Calculated properties

[transition-state theory on r2SCAN+rVV10] amorphous HfO2 with 6.7 OH per nm², reaction C5H10F3OSi* + H* → C5H11F3OSi at a full inhibitor layer of (dimethylamino)dimethyl(3,3,3-trifluoropropyl)silane (bound by SiMe2(C2H4CF3)(NMe2) + H* → SiC5H10F3* + C2H7N; 1.7 per nm²), 1.19 nm² cell (remark: this method missed its lab check on layers' densities and losses; one patch of a glass that a learned potential made): log10 of the net rate per site in s⁻¹ at 150 °C, for this reaction in the absence of competing ones = -8.5, log10 of the net rate per site in s⁻¹ at 250 °C, for this reaction in the absence of competing ones = -3.1, log10 of the net rate per site in s⁻¹ at 350 °C, for this reaction in the absence of competing ones = 0.5, log10 of the net rate per site in s⁻¹ at 450 °C, for this reaction in the absence of competing ones = 3.0